DFT results

formula & space group & functional & heat of formation [eV per atom] \\
\hline
InAl$_4$N$_2$As$_3$ & R3m & r2SCAN & -0.39 \\